Formula & Symmetry & System & Functional & Remark & Result \\
\hline
Cd$_3$HgSb$_4$As$_4$ & R3m, no. 160 & - & r2SCAN-L & - & computed electronic band gap 0.00 eV \\
Ti$_2$MoC$_2$Si & P3m1, no. 156 & - & PET-MAD-S 1.6 (machine-learned potential) & - & formation enthalpy -0.66 eV atom⁻¹ \\
CsKSb$_2$SSe$_3$ & P1, no. 1 & -1.5% biaxial strain parallel to (001) & TASK & - & computed smallest direct gap 2.634 eV \\
Mn2InGa2 & Cmmm & - & DFT (PBEsol) & not the ground state; without LO-TO splitting & highest optical phonon frequency at Γ 268 cm⁻¹ \\
MgPbF$_6$ & Fm-3m, no. 225 & - & PET-MAD-S 1.6 (machine-learned potential) & without LO-TO splitting & highest optical phonon frequency at Γ 621 cm⁻¹ \\
MgCd$_3$Se$_2$Te$_2$ & Amm2, no. 38 & - & hybrid DFT (HSE06) & - & volume per atom 31.5 A^3/atom \\
Ni & Pm-3n & - & HSE12 & doubtful: the result may have an error that comes from the set-up or the analysis & wavenumber of the lowest-lying optical phonon at the Brillouin zone centre (negative if imaginary) 77.27 cm⁻¹ \\
ordered In$_{0.75}$Al$_{0.25}$P & I-42m, no. 121 & - & DFT (PBEsol) & - & volume per atom 24.0 A^3/atom \\
Ca4PCl5 & C2/m & - & DFT-LDA & - & formation enthalpy -2.34 eV atom⁻¹ \\
K$_2$Pb$_2$S$_3$ & C2/m, no. 12 & - & DFT-LDA & - & wavenumber of the lowest-lying optical phonon at the Brillouin zone centre (negative if imaginary) 53.07 cm⁻¹ \\
Mg$_2$CdZn$_2$S$_5$ & R3m, no. 160 & - & PET-OMat-S (machine-learned potential) & without LO-TO splitting & highest optical phonon frequency at Γ 387 cm⁻¹ \\
hexagonal diamond tin & P6$_3$/mmc, no. 194 & -1% biaxial strain parallel to (0001) & MACE-MPA-0 (machine-learned potential) & - & wavenumber of the lowest-lying optical phonon at the Brillouin zone centre (negative if imaginary) 34.93 cm⁻¹ \\
barium carbide & C2/c, no. 15 & - & GW (G₀W₀@r2SCAN) & - & computed electronic band gap 3.96 eV \\
SrCaSSe & R3m, no. 160 & - & hybrid DFT (HSE06) & - & computed smallest direct gap 3.892 eV \\
MgYPt$_2$Al$_2$ & P-3m1, no. 164 & - & r2SCAN+rVV10 & - & volume per atom 18.0 A^3/atom \\
CsRb$_3$Tl$_2$Ag$_2$Te$_4$ & Pm, no. 6 & - & DFT-LDA & - & effective mass of electrons 0.38 mₑ \\